{"compound": "clean (110) facet of W", "system": "full inhibitor layer of acetic acid (bound by AcOH → C2H3O2* + ½ H2), supercell area 1.48 nm², surface density 7.4 molecules per nm²", "method": "r2SCAN+rVV10", "remark": "this method missed its lab check on layers' densities and losses", "reaction energy per molecule, averaged over the layer [eV]": -2.25, "reaction energy of putting back the most weakly held molecule [eV]": -0.77}
{"compound": "gas-phase reaction ZrCl3(NEt2) → ZrCl3 + NEt2", "method": "a collision-limit estimate on r2SCAN-D4//PBE0-D3(BJ)", "remark": "not checked against measurements", "upper bound on log10(k∞/s⁻¹) at 200 °C": -20.3, "upper bound on log10(k∞/s⁻¹) at 300 °C": -13.4, "upper bound on log10(k∞/s⁻¹) at 400 °C": -8.5}
{"compound": "F_O in amorphous In-Ga-Zn-O (In:Ga:Zn = 1:1:4)", "system": "O site originally coordinated by Ga (1.82 Å) and two Zn (1.89, 1.92 Å), EF at the CBM, referenced to ½F2 and ½O2", "method": "DFT-r2SCAN", "remark": "a learned potential made the glass; not checked against measurements; one site in one model", "defect formation energy E^f[X^q] for q = +1 [eV]": -0.83}
{"compound": "methylated amorphous SiO2 with 2.8 Si-CH3/nm² and 1.4 OH/nm² (model of SiOCH)", "system": "reaction O-[C3H9Si]* + SiH2(NEt2)2 → O-SiH2(NEt2)* + [C3H9Si]NEt2 (SiH2(NEt2)2 = bis(diethylamino)silane) at a full inhibitor layer of (dimethylamino)trimethylsilane (bound by SiMe3(NMe2) + H* → SiC3H9* + C2H7N; 0.7 per nm²), slab cell with a surface area of 1.45 nm²", "method": "HSE06-D3(BJ)//r2SCAN+rVV10", "remark": "not checked against measurements; one patch of a glass that a learned potential made; the slab may have a lower form", "adsorbed-product state energy with respect to the isolated reactants [eV]": -0.61, "energy of the separated products relative to the separated reactants [eV]": 0.10}
{"compound": "CH3CH2CH2* → CH3CHCH2* + H* on the Si-terminated NiSi2(111) surface", "method": "rev-vdW-DF2", "remark": "not checked against measurements", "ΔE_rxn (species adsorbed separately) [eV]": 0.52}
{"compound": "an isolated pair of neutral Tc and Ta atoms", "system": "lowest electronic state found, relative to the separate atoms", "method": "scalar-relativistic ωB97M-V", "remark": "not checked against measurements", "interaction energy ΔE_int at 0.8 Å [eV]": 612.0, "interaction energy ΔE_int at 0.9 Å [eV]": 358.0, "interaction energy ΔE_int at 1 Å [eV]": 210.6}
{"compound": "orthorhombic Ge2Sc", "space_group": "Cmcm", "method": "DFT-r2SCAN", "remark": "not checked against measurements", "Sc p-orbital share of the PDOS at EF [%]": 1, "Sc-d fraction of the projected DOS at the Fermi energy [%]": 47, "Ge-s fraction of the projected DOS at the Fermi energy [%]": 5, "Ge p-orbital share of the PDOS at EF [%]": 45, "Ge-d fraction of the projected DOS at the Fermi energy [%]": 1}
{"compound": "gas-phase reaction Co(EtCp)2 → Co(EtCp)(CH3) + cyclo[C(CH2)CHCHCHCH]", "method": "r2SCAN+rVV10//PBE0-D3(BJ)", "remark": "the same calculation in ωB97M-V missed its lab check on main-group barriers; the saddle lies below the separated products; a ground state's spin is unsure; a bond opens before this saddle, over an unknown barrier; the products need a change of spin", "activation enthalpy ΔH‡ at 298 K, one step [kJ/mol]": 243.7}